| compound | space group | method | theoretical lowest direct bandgap [eV] |
|---|---|---|---|
| SrZnGe2O6 | R-3 | PBEsol | 3.129 |
| Na₂BaGeSSe₃ | No. 8 | PBEsol | 1.532 |